{"compound": "cubic AlCr2S4", "space_group": "Fd-3m", "method": "r2SCAN", "crystal density [g/cm^3]": 3.40, "energy above the convex hull of competing phases [meV/atom]": 28, "cohesive energy Ec [eV per atom]": 4.27, "DOS at the Fermi level [per eV per atom]": 0.42}
{"compound": "cubic Ti6PtSb", "space_group": "Pm-3", "method": "r2SCAN", "crystal density [g/cm^3]": 7.52, "energy above the convex hull of competing phases [meV/atom]": 7, "cohesive energy Ec [eV per atom]": 5.09, "DOS at the Fermi level [per eV per atom]": 0.76}
{"compound": "orthorhombic Na4CaUO6", "space_group": "Fdd2", "method": "r2SCAN", "crystal density [g/cm^3]": 4.81, "cohesive energy Ec [eV per atom]": 5.07}
{"compound": "orthorhombic CoInGe", "space_group": "Pnma", "method": "r2SCAN", "crystal density [g/cm^3]": 8.35, "energy above the convex hull of competing phases [meV/atom]": 116, "cohesive energy Ec [eV per atom]": 3.62, "DOS at the Fermi level [per eV per atom]": 0.57}
{"compound": "tetragonal Nb3Be2", "space_group": "P4/mbm", "method": "r2SCAN", "crystal density [g/cm^3]": 6.92, "energy above the convex hull of competing phases [meV/atom]": -13, "cohesive energy Ec [eV per atom]": 5.53, "DOS at the Fermi level [per eV per atom]": 0.85}
{"compound": "tetragonal BeGeP2", "space_group": "I-42d", "method": "r2SCAN", "crystal density [g/cm^3]": 3.40, "energy above the convex hull of competing phases [meV/atom]": -40, "cohesive energy Ec [eV per atom]": 3.95}
{"compound": "cubic Co21Ge2B6", "space_group": "Fm-3m", "method": "r2SCAN", "crystal density [g/cm^3]": 8.59, "energy above the convex hull of competing phases [meV/atom]": 27, "cohesive energy Ec [eV per atom]": 5.08, "DOS at the Fermi level [per eV per atom]": 0.78}
{"compound": "TaPt3", "space_group": "P4/mmm", "system": "no spin", "method": "r2SCAN", "crystal density [g/cm^3]": 20.37, "cohesive energy Ec [eV per atom]": 6.99, "DOS at the Fermi level [per eV per atom]": 0.289}
{"compound": "ludwigite (Mg2FeO2(BO3))", "experiment": "density = 3.6 g/cm³ (ludwigite)", "method": "r2SCAN+U", "crystal density [g/cm^3]": 3.78, "energy above the convex hull of competing phases [meV/atom]": -4}
{"compound": "orthorhombic NiCuAl", "space_group": "Cmcm", "method": "r2SCAN", "crystal density [g/cm^3]": 7.07, "energy above the convex hull of competing phases [meV/atom]": 37, "cohesive energy Ec [eV per atom]": 4.46, "DOS at the Fermi level [per eV per atom]": 0.26}
{"compound": "tetragonal MgCdZn2S4", "space_group": "I-42m", "method": "r2SCAN", "crystal density [g/cm^3]": 3.79, "energy above the convex hull of competing phases [meV/atom]": 25, "cohesive energy Ec [eV per atom]": 3.28}
{"compound": "LaAs2", "space_group": "P21/c", "experiment": "LaAs2 (high-temperature LaAs2 type (above 750 C), C2/c): density = 6.389 g/cm³ (B2/b setting, gamma = 135.16 deg, X-ray diffraction)", "method": "r2SCAN", "crystal density [g/cm^3]": 6.28, "energy above the convex hull of competing phases [meV/atom]": -12, "cohesive energy Ec [eV per atom]": 4.46}
{"compound": "orthorhombic yttrium orthochromite", "space_group": "Pnma", "experiment": "density = 5780 kg/m³", "method": "r2SCAN+U", "crystal density [g/cm^3]": 5.73, "energy above the convex hull of competing phases [meV/atom]": -59}
{"compound": "SbSiTe3", "space_group": "R-3", "method": "r2SCAN+D4", "crystal density [g/cm^3]": 5.40, "energy above the convex hull of competing phases [meV/atom]": -24}
{"compound": "bixbyite-type dithulium trisulfide", "experiment": "Tm2S3 (phase not stated): density = 6.27 g/cm³ (pycnometry)", "method": "r2SCAN", "crystal density [g/cm^3]": 5.92, "energy above the convex hull of competing phases [meV/atom]": -51}
{"compound": "cubic strontium magnesium molybdenum oxide", "system": "without spin polarization", "method": "r2SCAN", "crystal density [g/cm^3]": 5.29, "cohesive energy Ec [eV per atom]": 5.68}
{"compound": "rhombohedral MnPt4Cu3", "space_group": "R-3m", "method": "r2SCAN", "crystal density [g/cm^3]": 15.25, "energy above the convex hull of competing phases [meV/atom]": 50, "cohesive energy Ec [eV per atom]": 4.99, "DOS at the Fermi level [per eV per atom]": 0.46}
{"compound": "As4S4", "space_group": "C2/c", "experiment": "As4S4 (pararealgar, P21/c): density = 3.5 g/cm³ (from X-ray cell)", "method": "r2SCAN+rVV10", "crystal density [g/cm^3]": 3.55, "energy above the convex hull of competing phases [meV/atom]": -7, "cohesive energy Ec [eV per atom]": 3.22}
{"compound": "tetragonal Zr21S8", "space_group": "I4/m", "method": "r2SCAN", "crystal density [g/cm^3]": 6.28, "energy above the convex hull of competing phases [meV/atom]": 12, "cohesive energy Ec [eV per atom]": 5.96, "DOS at the Fermi level [per eV per atom]": 0.72}